Calculated properties

Task: estimate the scalar-relativistic ωB97M-V result for a neutral Ca atom interacting with a neutral Lu atom in vacuum (lowest-energy state found, with respect to the isolated atoms) (remark: not checked against measurements).
Answer: interatomic potential energy U(r) at r = 0.3 Å 8147.6 eV, interatomic potential energy U(r) at r = 0.35 Å 5424.8 eV, interatomic potential energy U(r) at r = 0.4 Å 3727.1 eV, interatomic potential energy U(r) at r = 0.45 Å 2598.9 eV, interatomic potential energy U(r) at r = 0.5 Å 1850.4 eV and interatomic potential energy U(r) at r = 0.6 Å 1009.2 eV